Computed values

Within PBEsol, a neutral Hf vacancy (6-fold site) in Hf3AlC2 MAX phase (space group P63/mmc) (36-atom cell, from the pure elements) is found to have a formation energy of 8.1 eV.
Within PET-MAD-S 1.6 (machine-learned potential), a neutral zinc antisite on the rhodium site (ZnRh) in Zn₂RhIr₂Y₃Mg (space group Amm2, No. 38) (36 atoms per supercell, pure elements as reference) is found to have a formation energy of 1.2 eV.
Within r2SCAN+D3(BJ), a neutral germanium vacancy (VGe) in lithium zinc orthogermanate (space group Pmn2₁, No. 31) (32 atoms per supercell, pure elements as reference) is found to have a formation energy of 11.6 eV.
A neutral germanium vacancy (VGe) (site 2 of 8) in Ge₄Si (space group Cm, No. 8) (in the germanium-rich limit, using a cell of 50 atoms) was studied in r2SCAN, where its formation energy equals 3.2 eV.
Within PBEsol, a neutral Co vacancy in ErCoGa5 (space group P4/mmm) (28-atom cell, from the pure elements) (remark: doubtful) is found to have a formation energy of 1.7 eV.
A neutral Zr vacancy (site 2 of 5) in Zr12In3Ga (space group P4/mmm) (32-atom cell, from the pure elements) was studied in MACE-MPA-0 (machine-learned potential), where its formation energy equals 1.5 eV.
Within TM, a neutral silver vacancy (VAg) in AgMg₂O₆I (space group R3, No. 146) (40 atoms per supercell, pure elements as reference) (remark: doubtful: it includes the strain energy of another functional's geometry) is found to have a formation energy of 0.7 eV.
Within HSE06, a neutral sodium antisite on the tin site (NaSn) in SnCdNa₂O₄ (space group P2/m, No. 10) (32 atoms per supercell, pure elements as reference) (remark: doubtful: it includes the strain energy of another functional's geometry) is found to have a formation energy of 6.6 eV.
Within OFR2, a neutral bismuth vacancy (VBi) (site 1 of 2) in Bi₂KSbO₆ (space group R3, No. 146) (40 atoms per supercell, pure elements as reference) (remark: doubtful: it includes the strain energy of another functional's geometry) is found to have a formation energy of 4.9 eV.
Within LDA, a neutral scandium antisite on the yttrium site (ScY) (site 1 of 2) in AlScY₂N₄ (space group I-4, No. 82) (40 atoms per supercell, pure elements as reference) (remark: doubtful: it includes the strain energy of another functional's geometry) is found to have a formation energy of -0.1 eV.
Within HSE06, a neutral Zr vacancy (17-fold site) in Zr5Sn3N (space group P63/mcm) (36-atom cell, from the pure elements) (remark: doubtful: it includes the strain energy of another functional's geometry) is found to have a formation energy of 3.5 eV.
Within HSE06, a neutral C interstitial in V15Ru (space group Pm-3m) (32-atom cell, Ru-rich) (remark: doubtful: it includes the strain energy of another functional's geometry) is found to have a formation energy of -1.5 eV.
A neutral oxygen vacancy (VO) (site 1 of 4) in ScNaAs₂O₇ (space group C2, No. 5) (33 atoms per supercell, pure elements as reference) was studied in r2SCAN+D3(BJ), where its formation energy equals 3.0 eV.
A neutral Au-on-Ru antisite in Nb6RuAu (space group Pm-3) (32-atom cell, from the pure elements) was studied in r2SCAN, where its formation energy equals 0.5 eV.
A neutral germanium vacancy (VGe) (site 3 of 6) in SnSiGe₂ (space group Pmm2, No. 25) (32 atoms per supercell, pure elements as reference) was studied in SevenNet-0 (machine-learned potential), where its formation energy equals 1.5 eV.
Within r2SCAN+SOC, a neutral selenium antisite on the bismuth site (SeBi) in InBiCu₂Se₄ (space group I-42m, No. 121) (32 atoms per supercell, pure elements as reference) (remark: doubtful: it includes the strain energy of another functional's geometry) is found to have a formation energy of 1.5 eV.